Compound & Space group & System & Functional & Remark & Result \\
\hline
AsNb3P3Ta & Cm, #8 & P-site Ge (GeP) (site 5 of 6), 1 out of 12 & r²SCAN+SOC & doubtful: it includes the strain energy of another functional's geometry & energy of substitution 1.88 eV \\
Cs2NaTiBr6 & Fm-3m & (110) surface, 7.7 Å film & PBEsol & - & electron affinity (EA) 3.91 eV \\
Cd5HgS6 & P2, #3 & - & HSE06 & - & theoretical largest energy gap near the Fermi level 1.800 eV; theoretical electronic gap between occupied and empty levels 1.800 eV \\
aluminium antimonide(010) slab & Cm, #8 & 9.6 Å slab & TM & - & density of states N(E) averaged over approximately E_F ± 0.2 eV 0.215 states/eV per atom \\
AlCuPt2 & Pmmm, #47 & Cu-site Ag (AgCu), 1 out of 8 & r²SCAN+rVV10 & - & energy of substitution 0.77 eV \\
AlCr5 & Cmmm, #65 & - & BLYP & doubtful & magnetic moment 0.44 μ_B/atom \\
Ru2CoCu & P-6m2 & (11-20) surface, 5.2 Å film & r2SCAN & - & avg. NN distance r_NN 2.483 angstrom; extent of the slab's atomic coordinates along the surface normal 3.751 angstrom; minimum distance between any two atoms 2.453 angstrom \\
AgMo5(100) slab & C2/m, #12 & 7.7 Å slab & r2SCAN & - & surface energy per unit area 2.66 J/m^2 \\